Simulation summary

DFT (r2SCAN) predicts that Ac1 Al2 Ge1 Pt1 (#107) has a plasma frequency of 3.79 eV, a rms Fermi velocity of 6.68 ×10⁵ m/s, a resistivity times mean free path of 23.7 ×10⁻¹⁶ Ω m², a lowest plasma frequency of 3.40 eV, a highest plasma frequency of 3.97 eV and a resistivity times mean free path along best axis of 22.9 ×10⁻¹⁶ Ω m².

DFT (r2SCAN) gives ordered Mg0.25Zn1.75Rh (#2) an electrons per atom (filled shells, Rh 4d) of 8.8, a band centre from the Fermi level (filled shells, Rh 4d) of -2.23 eV, an electrons per atom (filled shells, Zn 3d) of 10 and a band centre from the Fermi level (filled shells, Zn 3d) of -7.41 eV.